Calculated properties

Q: What does PET-OMat-S (machine-learned potential) give for tetragonal Rb2LiTeH (space group P4/mmm)?
A: The elastic constant C44 is 16.83 GPa, the Hill-averaged Poisson ratio is 0.276, the longitudinal wave velocity of the polycrystalline aggregate is 2.881 km/s, the transverse acoustic velocity vT in polycrystalline form is 1.603 km/s and the Debye temperature ΘD from the average sound velocity is 169.7 K.

Q: What does hybrid DFT (HSE06) give for cubic SrAl2Y (space group Fm-3m)?
A: The elastic constant C44 is 54.26 GPa, the Hill-averaged Poisson ratio is 0.221, the longitudinal wave velocity of the polycrystalline aggregate is 4.901 km/s, the transverse acoustic velocity vT in polycrystalline form is 2.932 km/s and the Debye temperature ΘD from the average sound velocity is 324.0 K.

Q: What does PET-OMAD-S (machine-learned potential) give for rhombohedral SrCaBiI (space group R3m)?
A: The elastic constant C44 is 13.38 GPa, the Hill-averaged Poisson ratio is 0.260, the longitudinal wave velocity of the polycrystalline aggregate is 2.768 km/s, the transverse acoustic velocity vT in polycrystalline form is 1.577 km/s and the Debye temperature ΘD from the average sound velocity is 156.9 K.

Task: estimate the MACE-MPA-0 (machine-learned potential) result for tetragonal Na2TlPO4 (space group I-42m) (remark: doubtful: the cell is unstable against strain in DFT).
Answer: elastic constant C44 9.08 GPa, Hill-averaged Poisson ratio 0.381, longitudinal wave velocity of the polycrystalline aggregate 3.707 km/s, transverse acoustic velocity vT in polycrystalline form 1.626 km/s and Debye temperature ΘD from the average sound velocity 220.6 K

Task: estimate the MACE-MPA-0 (machine-learned potential) result for TiCo2ZnGe2 (space group P-3m1).
Answer: elastic constant C44 43.04 GPa, Hill-averaged Poisson ratio 0.371, longitudinal wave velocity of the polycrystalline aggregate 5.056 km/s, transverse acoustic velocity vT in polycrystalline form 2.292 km/s and Debye temperature ΘD from the average sound velocity 323.7 K

Q: What does PET-OMat-S (machine-learned potential) give for rhombohedral SrNiZn2 (space group R3m)?
A: The elastic constant C44 is 10.00 GPa, the Hill-averaged Poisson ratio is 0.314, the longitudinal wave velocity of the polycrystalline aggregate is 3.725 km/s, the transverse acoustic velocity vT in polycrystalline form is 1.938 km/s and the Debye temperature ΘD from the average sound velocity is 232.3 K.

Q: What does PET-OMAD-S (machine-learned potential) give for hexagonal Mg3Ir2RhSn3 (space group P-62m)?
A: The elastic constant C44 is 63.86 GPa, the Hill-averaged Poisson ratio is 0.307, the longitudinal wave velocity of the polycrystalline aggregate is 4.448 km/s, the transverse acoustic velocity vT in polycrystalline form is 2.348 km/s and the Debye temperature ΘD from the average sound velocity is 300.9 K.

Q: What does PET-OMAD-S (machine-learned potential) give for BaIn2Te4 (space group P4/nbm)?
A: The elastic constant C44 is 10.23 GPa, the Hill-averaged Poisson ratio is 0.273, the longitudinal wave velocity of the polycrystalline aggregate is 2.545 km/s, the transverse acoustic velocity vT in polycrystalline form is 1.423 km/s and the Debye temperature ΘD from the average sound velocity is 142.4 K.

Q: What does hybrid DFT (HSE06) give for In3GaP2Sb2 (space group R3m)?
A: The elastic constant C44 is 26.72 GPa, the Hill-averaged Poisson ratio is 0.269, the empirical-model Hv is 4.684 GPa, the longitudinal wave velocity of the polycrystalline aggregate is 4.343 km/s, the transverse acoustic velocity vT in polycrystalline form is 2.440 km/s and the Debye temperature ΘD from the average sound velocity is 264.1 K.

Q: What does MACE-MPA-0 (machine-learned potential) give for K2BaSnI6 (space group R3)?
A: The elastic constant C44 is 5.52 GPa, the Hill-averaged Poisson ratio is 0.361, the longitudinal wave velocity of the polycrystalline aggregate is 2.310 km/s, the transverse acoustic velocity vT in polycrystalline form is 1.078 km/s and the Debye temperature ΘD from the average sound velocity is 97.72 K.

Task: estimate the PET-MAD-S 1.6 (machine-learned potential) result for rhombohedral TaNb5C3 (space group R3).
Answer: elastic constant C44 42.02 GPa, Hill-averaged Poisson ratio 0.353, longitudinal wave velocity of the polycrystalline aggregate 5.810 km/s, transverse acoustic velocity vT in polycrystalline form 2.771 km/s and Debye temperature ΘD from the average sound velocity 384.1 K

Task: estimate the PET-OMAD-S (machine-learned potential) result for tetragonal AgAl3As2Se2 (space group P-4m2).
Answer: elastic constant C44 33.18 GPa, Hill-averaged Poisson ratio 0.314, longitudinal wave velocity of the polycrystalline aggregate 4.766 km/s, transverse acoustic velocity vT in polycrystalline form 2.483 km/s and Debye temperature ΘD from the average sound velocity 288.8 K

Q: What does Stillinger-Weber (force field) give for Hg5S3Te2 (space group I-4m2)?
A: The elastic constant C44 is 22.65 GPa, the Hill-averaged Poisson ratio is 0.358, the longitudinal wave velocity of the polycrystalline aggregate is 3.089 km/s, the transverse acoustic velocity vT in polycrystalline form is 1.455 km/s and the Debye temperature ΘD from the average sound velocity is 160.1 K.

Task: estimate the MACE-MPA-0 (machine-learned potential) result for rhombohedral In4Al3PAs6 (space group R3m).
Answer: elastic constant C44 21.50 GPa, Hill-averaged Poisson ratio 0.321, empirical-model Hv 3.836 GPa, longitudinal wave velocity of the polycrystalline aggregate 4.572 km/s, transverse acoustic velocity vT in polycrystalline form 2.349 km/s and Debye temperature ΘD from the average sound velocity 263.4 K

Q: What does SevenNet-l3i5 (machine-learned potential) give for trigonal HfV2SiC4 (space group P3m1) (remark: doubtful: it relaxed to a cell whose proportions differ from the given one's by over 8%)?
A: The elastic constant C44 is 44.33 GPa and the Hill-averaged Poisson ratio is 0.392.

Task: estimate the PET-MAD-S 1.6 (machine-learned potential) result for trigonal PbCd2SSe2 (space group P-3m1).
Answer: elastic constant C44 30.33 GPa, Hill-averaged Poisson ratio 0.316, longitudinal wave velocity of the polycrystalline aggregate 3.689 km/s, transverse acoustic velocity vT in polycrystalline form 1.913 km/s and Debye temperature ΘD from the average sound velocity 221.0 K

Task: estimate the PET-OMat-S (machine-learned potential) result for tetragonal AuZn2AlTe4 (space group I-42m).
Answer: elastic constant C44 26.44 GPa, Hill-averaged Poisson ratio 0.310, longitudinal wave velocity of the polycrystalline aggregate 3.437 km/s, transverse acoustic velocity vT in polycrystalline form 1.802 km/s and Debye temperature ΘD from the average sound velocity 192.7 K

Task: estimate the rVV10 result for trigonal ordered MoS0.5Se1.25Te0.25 (space group P3m1).
Answer: elastic constant C44 10.57 GPa and Hill-averaged Poisson ratio 0.265

Task: estimate the DFT-PBEsol result for InMgF3 (space group Pm-3m).
Answer: elastic constant C44 38.82 GPa, Hill-averaged Poisson ratio 0.294, longitudinal wave velocity of the polycrystalline aggregate 5.067 km/s, transverse acoustic velocity vT in polycrystalline form 2.736 km/s and Debye temperature ΘD from the average sound velocity 382.6 K

Q: What does PET-OMat-S (machine-learned potential) give for hexagonal PdCu2Sn2 (space group P-6m2)?
A: The elastic constant C44 is 21.89 GPa, the Hill-averaged Poisson ratio is 0.367, the longitudinal wave velocity of the polycrystalline aggregate is 3.989 km/s, the transverse acoustic velocity vT in polycrystalline form is 1.828 km/s and the Debye temperature ΘD from the average sound velocity is 231.6 K.

Q: What does PET-MAD-S 1.6 (machine-learned potential) give for LaSeF (space group R-3m)?
A: The elastic constant C44 is 13.21 GPa, the Hill-averaged Poisson ratio is 0.280, the longitudinal wave velocity of the polycrystalline aggregate is 3.811 km/s, the transverse acoustic velocity vT in polycrystalline form is 2.107 km/s and the Debye temperature ΘD from the average sound velocity is 238.5 K.

Task: estimate the MACE-MPA-0 (machine-learned potential) result for rhombohedral Mg3Cd4S5Se2 (space group R3m).
Answer: elastic constant C44 13.75 GPa, Hill-averaged Poisson ratio 0.355, longitudinal wave velocity of the polycrystalline aggregate 4.272 km/s, transverse acoustic velocity vT in polycrystalline form 2.025 km/s and Debye temperature ΘD from the average sound velocity 228.6 K

Q: What does PET-OMat-S (machine-learned potential) give for trigonal Ga5AlPAs5 (space group P3m1)?
A: The elastic constant C44 is 33.73 GPa, the Hill-averaged Poisson ratio is 0.237, the empirical-model Hv is 6.030 GPa, the longitudinal wave velocity of the polycrystalline aggregate is 4.995 km/s, the transverse acoustic velocity vT in polycrystalline form is 2.931 km/s and the Debye temperature ΘD from the average sound velocity is 338.9 K.

Q: What does EAM (force field) give for tetragonal TiMo4Al3 (space group I4/mmm) (remark: doubtful: the cell is unstable against strain in DFT)?
A: The elastic constant C44 is 42.21 GPa and the Hill-averaged Poisson ratio is 0.377.